DFT results

* a Si dangling bond (backed by three Si) near the interface of nitrided SiO2 on Si(001), 1.4 Å into the Si from interface 1: HSE06 (remark: one site in one model; shallow levels aren't counted) energetically favored charge state with EF at the VBM of silicon 0.00 e, equilibrium charge state at EF = EC in Si -1 e